DFT results

Q: What does r²SCAN give for AuZn (P2/m)?
A: The interband ε2 at 0.5 eV is 16, the interband ε2 at 0.75 eV is 20, the interband ε2 at 1 eV is 13, the interband ε2 at 1.25 eV is 5.9, the interband ε2 at 1.5 eV is 4.9 and the interband ε2 at 2 eV is 11.

Task: estimate the r²SCAN+U+rVV10 result for TlMoCl6 (R-3m).
Answer: EFG Vzz (Tl) -2.94 ×10²¹ V/m², thallium electric field gradient (EFG) asymmetry parameter 0.00, EFG Vzz (Mo) -14.9 ×10²¹ V/m², molybdenum electric field gradient (EFG) asymmetry parameter 0.00, modulus of the molybdenum nuclear quadrupole coupling e²Qq/h 7.90 MHz and highest zero-field quadrupole resonance frequency of the Mo nuclei 2.37 MHz

Q: What does r²SCAN give for V3Ni5 (Cmmm)?
A: The density of electronic states at εF is 0.78 per eV per atom.

Q: What does r²SCAN give for Ti5WSn2 (I4/mmm)?
A: The net spin moment is 0.03 Bohr magnetons per atom.

Q: What does HSE give for LaCoRuGe2 (I-4m2)?
A: The theoretical energy band gap is 0.00 eV.

Task: estimate the r²SCAN+U result for MgFeP4O12 (C2/c).
Answer: stiffness coefficient c46 -6.7 GPa

Task: estimate the r²SCAN+SOC result for MgTi2O2(PO4)2 (P2_1/c).
Answer: magnitude of the valence-band spin splitting 0.00 meV, spin-splitting coefficient αVB 0.00 eV Å, SOC-induced conduction-band spin splitting 0.00 meV and conduction band spin splitting parameter αc 0.00 eV Å

Task: estimate the r²SCAN+rVV10 result for KTl2RhCl6 (P2_1/c).
Answer: average partial charge on potassium by Bader partitioning 0.85 e, average partial charge on thallium by Bader partitioning 0.75 e, average partial charge on rhodium by Bader partitioning 1.05 e and average partial charge on chlorine by Bader partitioning -0.57 e